We ran harmonic transition-state theory on optB88-vdW//rev-vdW-DF2 on the surface step MoCl₅* + Si* ⟶ MoCl₄* + SiCl* on tetragonal MoSi₂(112) terminated by Si (remark: the same calculation in rev-vdW-DF2 missed its lab check on barriers; the surface itself rearranges; a lower path, on which other bonds change too, may exist; further bonds break past the saddle) and found that its 200 °C forward rate constant per site at unit coverages, log10(k/s⁻¹) is 5.2, its 300 °C forward rate constant per site at unit coverages, log10(k/s⁻¹) is 6.6, its 400 °C forward rate constant per site at unit coverages, log10(k/s⁻¹) is 7.6 and its log10 k_b (s⁻¹ per site, unit coverages) at 300 °C is 5.9.

When monoclinic Hf₀.₅Zr₀.₅O₂ (P21/c) (fully relaxed, single Hf₁₆Zr₁₆O₆₄ SQS) is calculated with r2SCAN+rVV10, the mean atomic charge of Hf from Bader analysis is 2.72 e, the mean atomic charge of Zr from Bader analysis is 2.68 e and the mean atomic charge of O from Bader analysis is -1.35 e.

When the complex formed by C on the S site and a vacancy on the S sublattice in tungstenite (WS₂) (P6₃/mmc, No. 194) (2H polytype, at the measured lattice, charge 0, atom: S with 3 W at 2.37 to 2.42 Å, 3.2 Å from the defect) is calculated with r2SCAN ΔSCF (remark: such values missed their lab check, which had only other elements), the S 2p core-level binding energy shift from the defect-free crystal is 0.07 eV, the initial-state component of the sulfur 2p XPS chemical shift, referenced to the defect-free host is 0.08 eV and the final-state relaxation contribution to the S 2p BE shift from the perfect-lattice value is -0.01 eV.

We ran transition-state theory with Eckart tunneling on ωB97M-V//ωB97X-D3(BJ) on the gas-phase reaction Si(CH3)3(NHSi(CH3)3) + HOSiH2OSiH2OH → Si(CH3)3(OSiH2OSiH2OH) + Si(CH3)3(NH2) (second reactant: a molecular model of a pair of neighbouring silanols; surface modeled: silica) (remark: not checked against measurements; a proton relay through the neighboring OH wasn't searched, and can be far lower) and found that its log10 rate constant (cm3 molecule-1 s-1, 100 °C, high-P limit) is -25.5, its log10 rate constant (cm3 molecule-1 s-1, 200 °C, high-P limit) is -24.0, its log10 rate constant (cm3 molecule-1 s-1, 300 °C, high-P limit) is -23.0 and its log10 rate constant (cm3 molecule-1 s-1, 400 °C, high-P limit) is -22.2.

We ran r2SCAN+rVV10 on the reaction Si-Si + H2O → Si-OH + H-Si of one molecule with one Si-Si bond in Si₅₂N₅₆H₁₆ supercell representing Si-rich amorphous SiN:H with 13 at% H (at one 2.37 Å bond picked for a low product, with the attacked Si bonded to 3 N and 1 Si, and the leaving Si to 3 N and 1 Si at angles of 98°, 98° and 117° to the bond) (remark: the glass is a bond-switching model) and found that its ΔE_ZPE (free gas + empty glass → pre-reactive complex) is 0.12 eV, its ΔE_ZPE at the TS (vs. free gas + empty glass) is -0.03 eV and its ZPE-corrected minus uncorrected reaction energy (both measured from the free gas and the empty glass) is 0.06 eV.

When a free-standing (011) film of 8 cation layers cut from non-polar orthorhombic (Pbcn) ZrO2 (indexed on a 5.0 × 5.6 × 5.2 Å cell, with 3 H2O taken up on each face per 38 Å² cell) is calculated with r2SCAN+rVV10 (remark: not checked against measurements; the Pbcn crystal isn't quite a minimum; sensitive to the arrangement of H), the absolute electrostatic potential energy difference between the vacuum regions on either side of the slab is 0.53 eV.

When an N atom (in C6H18HfN3; bonded to 2 C and Hf; accepting an H bond from O; one of 2 alike) of the adsorbed product of the step O-H* + Hf(NMe2)4 → O-Hf(NMe2)3* + HNMe2 on amorphous HfO₂ bearing 6.7 OH groups per square nanometer (coverage 0.84 × 10¹⁴ cm⁻²) is calculated with PBEsol ΔSCF on r2SCAN+rVV10 geometries (remark: its lab check passed, but had no case like this; one small patch, and a learned potential made the glass; the product may have lower forms), the N 1s binding energy (referenced to the vacuum level of the adsorbate-free surface, calibrated to one measured line) is 402.24 eV.

We ran LAK on r2SCAN geometries on a Ga atom (bonded to 5 O; 3.39 Å from the defect) at interstitial H (charge -1; as H on metal; nearest metals Ga at 1.7 Å, Zn at 1.7 Å, Ga at 3.0 Å, In at 3.3 Å and Ga at 3.4 Å) in InGaZnO₄ with an amorphous structure (remark: such values missed their lab check; a learned potential made the glass; the structure isn't a minimum in HSE06; usually not the lowest form at this charge) and found that its ⁷¹Ga quadrupole coupling constant (C_Q) is 25.4 MHz.

We ran PBEsol ΔSCF on r2SCAN geometries on the complex formed by C on the As site and H in an interstitial position in zinc-blende GaAs (F4̄3m, No. 216) (charge 0, atom: Ga with 1 C at 2.04 Å and 3 As at 2.47 to 2.52 Å, 2.0 Å from the defect) (remark: such values missed their lab check, which had only other elements; one k-point can split like atoms by about 0.3 eV) and found that its Ga 2p core-level binding energy shift from the defect-free crystal is -0.13 eV.

When a Ga atom (neighbours O at 1.85, 1.89 and 1.89 Å; nearest metal Ga at 2.96 Å; 1.71 Å from the defect) with the most spin in its sphere at an O vacancy (charge +1; the missing O was bonded to 1 In and 2 Ga; nearest metals Ga at 1.7 Å, In at 2.2 Å, Ga at 2.7 Å, In at 3.4 Å and Ga at 3.4 Å) in amorphous oxide with a metal composition of In:Ga:Zn = 1:4:1 is calculated with r2SCAN (remark: not checked against measurements; a learned potential made the glass; this method's Ga and In couplings were 30 to 70% too small in two measured radicals; the isotropic part lacks core polarization; this form is never the stable one in HSE06), the isotropic component of the ⁶⁹Ga hyperfine coupling tensor is 2407 MHz, the ⁶⁹Ga hyperfine tensor eigenvalue closest to zero is 2346 MHz, the principal value of A(⁶⁹Ga) with the second-largest magnitude is 2351 MHz and the ⁶⁹Ga hyperfine principal value (largest in magnitude) is 2524 MHz.

We ran RPBE ΔSCF on r2SCAN+rVV10 geometries on an N atom (in C2H6N; bonded to 2 C, and to 2 Ru of the surface) of the adsorbed product of the step SiMe3(NMe2) → SiMe3* + NMe2* on pristine Ru(0001) (coverage 0.99 × 10¹⁴ cm⁻²) (remark: its lab check passed, but had no case like this; the product may have lower forms) and found that its E_B(N 1s) (E_F = 0, calibrated to one experimental line) is 398.46 eV.

We ran r2SCAN+rVV10 on the ligand transfer F* + BCl3 → Cl* + BFCl2, which hands Cl to a top In atom (originally bonded to 6 F) on InF₃(011̄2) (1.17 nm² supercell) (remark: this method missed its lab check on barriers; a lower path may exist; the saddle may be that of another motion) and found that its ΔE‡ relative to the adsorbed state is 0.15 eV, its E_TS − E_separated reactants is -0.39 eV, its reverse reaction barrier with an intermediate as the initial state is 0.87 eV and its overall barrier including desorption (largest rise from any state to a later one) is 0.33 eV.

When the complex formed by Ag at a substitutional site and H in an interstitial position in diamond cubic Si (Fd3̄m, No. 227) (charge -1, Cs symmetry, local vibrational mode: the 2nd highest of 2) is calculated with r2SCAN, the ω_harm is 1209 cm⁻¹, the harmonic wavenumber for a supercell of 64 lattice sites with single-k-point sampling is 1173 cm⁻¹, the wavenumber ν̃ in the harmonic approximation for ²H on the defect's H site is 868 cm⁻¹ and the wavenumber ν̃ in the harmonic approximation (Si-30 replacing one Si-28 atom 1.55 Å away from the defect's H) is 1208 cm⁻¹.

When a rutile TiO₂ supercell (8 formula units) with 1 Ge substituting for Ti ((110) film at +2% biaxial strain, space group Cm, the ideal rutile cell's axes a ≤ b) is calculated with LDA (remark: the same calculation in r2SCAN+rVV10 missed its lab check; functionals disagree on whether it's polar; for one orientation of the dopants; the soft mode is very sensitive to the pseudopotentials; the cell is polar, so this may be a frozen ferroelectric's response; r2SCAN+rVV10 missed a lab check of how strain shifts anatase's soft mode; undoped rutile TiO2 comes out much too soft), the soft-mode frequency along the a axis is 37 cm⁻¹, the soft-mode frequency along the b axis is 37 cm⁻¹, the frequency of the soft mode polarized along c is 37 cm⁻¹, the soft-mode dielectric strength normalised to the sum over all polar phonons (E ∥ a) is 0.49, the soft-mode fraction of the ionic dielectric tensor component ε_ion,bb is 0.49 and the soft-mode share of the c-axis lattice permittivity is 0.31.

We ran ωB97X-D3(BJ) on the gas-phase reaction Al(CH3)3 + Si(OH)3(Si(OH)3) → Al(Si(OH)3)(CH3)2 + Si(OH)3(CH3) (second reactant: a molecular model of an oxygen vacancy, which is an Si-Si bond; surface modeled: silica) (remark: the pair has a much lower bound form, so the molecule may stay on the site instead) and found that its ΔS_r(T = 298 K, P = 1 bar) is 38.5 J/(mol K) and its change in zero-point energy on reaction is 0.9 kJ/mol.

When the bound vacancy–sulfur pair in cubic Ir (Fm3̄m, No. 225) is calculated with RPBE on rescaled r2SCAN geometries (remark: not checked against measurements; the small cell strains the interstitial, raising its energy), the log10 of the vacancy concentration per host atom required to trap 50% of the S at 100 °C is -54.1, the log10 of the vacancy concentration per host atom required to trap 50% of the S at 400 °C is -30.7 and the log10 of the vacancy concentration per host atom required to trap 50% of the S at 800 °C is -19.9.